Calculated properties

Calculations on Mg on Hf's site next to a vacancy of O in monoclinic HfO2 (space group P21/c) with hybrid DFT (HSE06) yield a binding energy (positive if they attract) (Mg_Hf(-2) + v_O(+2) → Mg_Hf–v_O(0)) of 1.78 eV, a binding energy (positive if they attract) (Mg_Hf(-2) + v_O(+1) → Mg_Hf–v_O(-1)) of 0.96 eV and a binding energy (positive if they attract) (Mg_Hf(-2) + v_O(0) → Mg_Hf–v_O(-2)) of 0.01 eV.